DFT results

Within r²SCAN, Zr3SnN2 (P63/mmc) (remark: metallic, and in good metals electrons carry most of the heat) is found to have a K/G of 1.71, a longitudinal speed of sound of 6.49 km s⁻¹, a transverse speed of sound of 3.72 km s⁻¹, an average acoustic velocity of 4.13 km s⁻¹, a T_D of 494 K and a κ_ph,min of 1.2 W/m·K.
Within r2SCAN+SOC, trigonal TiTlKF6 (#149) is found to have a magnitude of the valence-band spin splitting of 0.00 meV and a spin-orbit-induced spin splitting in the conduction band of 13 meV.
LaZn (Cmcm) was studied in r²SCAN, where its ρλ along the worst axis equals 29.8 ×10⁻¹⁶ Ω m² and its spin polarization of the current equals -12 %.
Within r2SCAN+rVV10, trigonal Gd2GeCl2 (#164) is found to have an average spin moment m_s per Gd site including the moments it induces of 7 μB.